When an F atom (in F3W; bonded to W; one of 2 alike) of the adsorbed product of the step WF5* → WF4* + F* (earlier: WF6 dissociates at its bond to F) on bare β-Si3N4 (0001) surface (adsorption density 0.67 nm⁻²) is calculated with r2SCAN ΔSCF on r2SCAN+rVV10 geometries (remark: its lab check passed, but had no case like this; the surface is metastable, as it has a lower form; the product may have lower forms; less sure, as electrons probably drifted into a level that the hole pulls down), the core-level F 1s binding energy (from the vacuum level of the adsorbate-free surface, calibrated to one measured line) is 689.75 eV.

When a vanadium adatom on silver (111) is calculated with transition-state theory on RPBE with r2SCAN+rVV10's prefactor (remark: the same calculation in r2SCAN+rVV10 missed its lab check on barriers; only a scale, as the barrier is under 3 kT), the rate per path of hopping in the easiest direction (25 °C) is 6.5e+11 s⁻¹, the rate per path of hopping in the easiest direction (100 °C) is 7.8e+11 s⁻¹, the rate per path of hopping in the easiest direction (250 °C) is 9.8e+11 s⁻¹ and the rate per path of hopping in the easiest direction (400 °C) is 1.1e+12 s⁻¹.

When the reaction Cr(CO)6 → Cr(CO)5* + CO (neutral ligand's displacement) on hydroxylated monoclinic HfO2(-111), with 2.3 terminal OH and 2.3 bridging OH per nm² (1.31 nm² cell) is calculated with rev-vdW-DF2//r2SCAN+rVV10 (remark: not checked against measurements; a more strongly bound state lies off this path), the adsorption energy before reaction (negative if bound) is -0.62 eV.

We ran r2SCAN meta-GGA on the C(Si)–As(Si) center in 4H-carborundum (P63mc) (4H polytype, charge +1, on the Si site with 4 C at 1.88 to 1.89 Å, atom: Si with 4 C at 1.86 to 1.95 Å, 3.1 Å from the defect) and found that its Bader charge of Si (ground state) is 2.72 e and its change in the Bader charge of Si (from the perfect crystal) is -0.02 e.

When the V(N)–B(Ga) center in wurtzite gallium mononitride (total magnetization (μB): 1 for q = +2, 0 for q = +1, metastable minimum for q = +1) is calculated with HISS (remark: one charge is never the lowest (negative U); this method missed its lab check), the transition level above valence band (+2/+1) is 1.16 eV and the transition level below conduction band (+2/+1) is 2.90 eV.

When the band of the symmetric N-C stretch of CH3 bonded to N (2 modes per cell) at the reacting site before the step O-Hf(C5H5)(NMe2)2* → O-HfH(C5H5)(NMe2)* + MeN=CH2 (earlier: HfCp(NMe2)3 binds at O-H and loses NMe2 as HNMe2) on (101) surface of α-cristobalite SiO2 with 4.9 Q³ silanols/nm² (computational cell 1.6 nm² in area) is calculated with r2SCAN+rVV10 (remark: not checked against measurements), the infrared intensity (per cell, field normal to the surface) is 11 km/mol.

We ran r2SCAN with semicore states on an O atom (bonded to 3 In and 1 Zn at 1.92 to 2.28 Å) in amorphous indium zinc oxide with an atomic In:Zn ratio of 1:1 (defect-free quenched configuration #7) (remark: such values missed their lab check; a learned potential made the glass) and found that its quadrupole coupling C_Q of ¹⁷O is 1.18 MHz.

We ran r2SCAN with a full core hole on an O atom (neighbours Zn at 2.04 Å (which has 4 O), In at 2.14 Å (6 O), In at 2.17 Å (6 O), In at 2.21 Å (6 O)) in amorphous indium zinc oxide with an atomic In:Zn ratio of 2:1 (sample 8, generated by quenching, no defect introduced, smeared by 1 eV, energy axis anchored to the peak position measured for ZnO) (remark: not checked against measurements; a learned potential made the glass) and found that its peak cross-section of the O K-edge absorption (1st of 3 peaks) is 0.99 Mb, its peak cross-section of the O K-edge absorption (2nd of 3 peaks) is 0.73 Mb and its peak cross-section of the O K-edge absorption (3rd of 3 peaks) is 0.89 Mb.

When one additional S atom incorporated in an amorphous Ru50Ta50 matrix (in one cell, at the most stable site, with nearby atoms Ta 2.38, Ru 2.39, Ta 2.40, Ta 2.54, Ta 2.57, Ru 2.58, Ta 2.74, Ta 2.85 Å away, without zero-point energy) is calculated with r2SCAN meta-GGA (remark: not checked against measurements; a learned potential made the glass), the solution energy at the most stable site (per atom, from triplet S2 gas) is -2.07 eV.

We ran CCSD(T)//ωB97X-D3(BJ) on the gas-phase dissociative ionization e⁻ + BCl2(NMe2) → BCl2 + NMe2⁺ (rearranged) + 2 e⁻ (remark: not checked against measurements) and found that its thermochemical threshold energy at 0 K is 11.14 eV.

When one Ar atom on free-standing graphene with a four-atom hole (one C and its three neighbours) is calculated with RPBE-D3(0) on r2SCAN+rVV10 geometries (remark: r2SCAN+rVV10 missed its lab check on the few such cases measured), the adsorption energy (in its physisorption well, negative if bound) is -0.072 eV.

When the reaction Co(N2H4)* + N2H4(g) → Co(N2H4)2* at the added Co atom (originally bonded to 4 Cl) on CoCl2(10-14) surface with one added formula unit of CoCl2 (periodic surface cell, 1.49 nm² in area) is calculated with rev-vdW-DF2//r2SCAN+rVV10 (remark: not checked against measurements; its electronic state is in doubt), the reaction energy of the ligand's uptake is -1.32 eV.

When the 6-cation-layer free-standing (10-10) slab of hexagonal wurtzite ZnO (P63mc) (2×1 surface cell, unpassivated, 2 N substituting O plus 1 O vacancy per 34 Å² cell, dopants in the outermost cation layer) is calculated with LDA on r2SCAN+rVV10 geometries (remark: not checked against measurements), the solution energy (taking up NH3 and giving off H2O) is 2.026 eV per N and the change on doping in the vacuum-level step (face near the dopants minus far face) is -0.57 eV.

We ran RPBE ΔSCF on r2SCAN+rVV10 geometries on a Si atom (in C2H6ClSi; bonded to 2 C and Cl, and to Si of the surface) of reacted SiMe2Cl2 (split into C2H6ClSi (on Si and Ti) and Cl (on Ti)) on clean (001) face of TiSi2 in the C54 structure (adsorption density 0.64 nm⁻²) (remark: not checked against measurements; the thin slab distorts; the surface is metastable, as it has a lower form; other products may be lower) and found that its core-level Si 2p3/2 binding-energy shift (relative to Si bonded to 2 C and 2 Cl in gaseous SiMe2Cl2, after adding the adsorbate-free surface's work function) is -3.39 eV.

We ran r2SCAN meta-GGA on an As dangling bond (backed by one As, one Ga and one In) with added O near the interface of Al2O3 on As-terminated In0.5Ga0.5As(001) (0.9 Å into the In0.5Ga0.5As from interface 1, the upper As-terminated (001) face of In0.5Ga0.5As against Al2O3) (remark: one site in one model; the site was built around H, so may be tight; a lower structure may be missing; the passivant also bonds to other atoms; not checked against measurements) and found that its binding energy (positive if bound) relative to a free O atom (charge -1 before and after) is 5.75 eV, its binding energy (positive if bound) relative to a free O atom (Fermi level at the VBM of In0.5Ga0.5As) is 5.75 eV, its binding energy (positive if bound) relative to a free O atom (Fermi level at mid-gap of In0.5Ga0.5As) is 5.75 eV and its binding energy (positive if bound) relative to a free O atom (Fermi level at the CBM of In0.5Ga0.5As) is 5.75 eV.

When an O atom (bonded to 1 Ga and 2 Zn; 3.79 Å from the defect) at an O vacancy holding one H (charge +1; as H on metal; the missing O was bonded to 2 Ga and 1 Zn; nearest metals Ga at 1.7 Å, Ga at 1.7 Å, Zn at 2.6 Å, Ga at 3.5 Å and Zn at 3.5 Å) in amorphous oxide with a metal composition of In:Ga:Zn = 2:3:1 is calculated with LAK on r2SCAN geometries (remark: such values missed their lab check; a learned potential made the glass; includes a lasting rearrangement of the glass), the quadrupole coupling C_Q of ¹⁷O is -2.74 MHz.